| formula | case | method | remark | result |
|---|---|---|---|---|
| otherwise H-covered Si(110) | band of the bend of SiH bonded to Ge and two Si (mixed with the bend of SiH bonded to three Si; 2 modes per cell) at the reacting site after the step Cl* + H* → HCl(g) (at two bonded surface atoms (Si-Cl and Ge-H)), 1.3 nm² cell | r2SCAN+rVV10 | the product may have lower forms | intensity-weighted band center in the harmonic approximation 615 cm-1; harmonic frequency with H replaced by D 455 cm-1 |
| alpha-cristobalite SiO2 (101) surface carrying 4.9 × 10¹⁴ single silanols/cm² | gain peak (mostly the O-H stretch of hydrogen-bonded OH bonded to Si) in the infrared difference spectrum (after less before, reacting groups only, field normal to the surface, 20 cm-1 line width) of the step O-H* + InMe3 → O-InMe2* + CH4, slab model with a cell area of 1.6 nm² | r2SCAN+rVV10 | such values missed their lab check in r2SCAN+rVV10; the product may have lower forms | ω_harm 3516 cm-1 |